With OFR2, we obtain for a neutral Nb-on-W antisite in ordered NbW<sub>0.5</sub>Mo<sub>0.5</sub> [#123] (32 atoms per supercell, pure elements as reference) (remark: doubtful: it includes the strain energy of another functional's geometry) a formation energy of 0.03 eV. With r2SCAN meta-GGA, we obtain for a neutral In-on-Al antisite in ScInAl [P-6m2] (36-atom cell, from the pure elements) a formation energy of 0.18 eV. With r2SCAN+SOC, we obtain for a neutral interstitial H atom in Ge<sub>4</sub>Si<sub>11</sub>C [#8] (32 atoms per supercell, pure elements as reference) (remark: doubtful: it includes the strain energy of another functional's geometry) a formation energy of -0.36 eV. Calculations on a neutral In-on-Sc antisite in In<sub>3</sub>FeSc<sub>3</sub>Ge<sub>2</sub> [#157] (27 atoms per supercell, pure elements as reference) with r2SCAN meta-GGA yield a formation energy of 2.48 eV. Calculations on a neutral Sb-on-P antisite (site 3 of 3) in GaAlPSb [Pm] (24-atom cell, from the pure elements) with SevenNet-l3i5+D3(BJ) (machine-learned potential) yield a formation energy of 1.16 eV. With HSE06+D3(BJ), we obtain for a neutral Ga-on-In antisite in GaInSe<sub>3</sub> [#12] (30 atoms per supercell, pure elements as reference) (remark: doubtful: it includes the strain energy of another functional's geometry) a formation energy of 0.23 eV. With r2SCAN meta-GGA, we obtain for a neutral missing Zr atom in AlZr<sub>2</sub>Sc [#123] (32 atoms per supercell, pure elements as reference) a formation energy of 1.95 eV. Calculations on a neutral Ta-on-Nb antisite in NbTa<sub>4</sub>TiC<sub>6</sub> [#156] (48 atoms per supercell, pure elements as reference) with r2SCAN+rVV10 yield a formation energy of -0.15 eV. Calculations on a neutral B-on-P antisite (site 2 of 6) in GaAlBP3 [P3m1] (48-atom cell, from the pure elements) with HSE06 hybrid DFT (remark: doubtful: it includes the strain energy of another functional's geometry) yield a formation energy of 3.15 eV. Calculations on a neutral Au-on-Ta antisite in AuTaHf<sub>2</sub> [#123] (32 atoms per supercell, pure elements as reference) with r2SCAN+rVV10+SOC (remark: doubtful: it includes the strain energy of another functional's geometry) yield a formation energy of -0.66 eV. Calculations on a neutral missing Sn atom in SnCdGeO<sub>5</sub> [#15] (32 atoms per supercell, pure elements as reference) with MACE-MPA-0 (machine-learned potential) yield a formation energy of 10.86 eV. With MACE-MPA-0 (machine-learned potential), we obtain for a neutral missing Pt atom in Al<sub>3</sub>PtTi<sub>2</sub> [#65] (36 atoms per supercell, pure elements as reference) a formation energy of 3.36 eV.